{"formula": "bromellite (beryllium monoxide)", "case": "defect pair of B substituting for Be and F substituting for O (BBe–FO), charge 0, atom: B with 3 O at 1.45 to 1.62 Å and 2 Be at 1.88 to 1.97 Å, part of the defect", "xc": "PBEsol ΔSCF on r2SCAN geometries", "remark": "such values missed their lab check, which had only other elements", "core-level B 1s binding-energy shift (relative to B on Be's site at charge +1) [eV]": -3.99}
{"formula": "cubic boron monoarsenide", "sg": "F-43m", "case": "defect pair of an As antisite on the B site and a B-site vacancy (AsB–VB), charge -1, atom: B with 4 As at 2.05 to 2.08 Å, 3.4 Å from the defect", "xc": "r2SCAN ΔSCF", "remark": "such values missed their lab check, which had only other elements; one k-point can split like atoms by about 0.3 eV", "core-level B 1s binding-energy shift (relative to the perfect crystal) [eV]": -0.69, "initial-state part of the B 1s shift (relative to the perfect crystal) [eV]": -0.68, "final-state (screening) part of the B 1s shift (relative to the perfect crystal) [eV]": -0.01}
{"formula": "c-boron nitride", "case": "defect pair of Mg substituting for B and a N-site vacancy (MgB–VN), charge +2, atom: B with 3 N at 1.46 Å, 1.9 Å from the defect", "xc": "r2SCAN ΔSCF", "remark": "such values missed their lab check, which had only other elements; less sure, as charge may have moved towards the hole", "core-level B 1s binding-energy shift (relative to the perfect crystal) [eV]": 1.77, "final-state (screening) part of the B 1s shift (relative to the perfect crystal) [eV]": -0.36}
{"formula": "surface-fluorinated monoclinic HfO₂(001) bearing 7.6 bridging fluorine atoms per square nanometer", "case": "B atom (bonded to 4 H and B; 2.5 Å above the adsorbate-free surface's top heavy atom) of intact adsorbed B2H6, surface coverage 0.95 nm⁻²", "xc": "PBEsol ΔSCF on r2SCAN+rVV10 geometries", "remark": "not checked against measurements; one of several forms of this termination; the surface is metastable, as it has a lower form; at best metastable, as a reacted form is lower", "core-level B 1s binding-energy shift (relative to B bonded to 4 H and B in gaseous B2H6) [eV]": -0.82}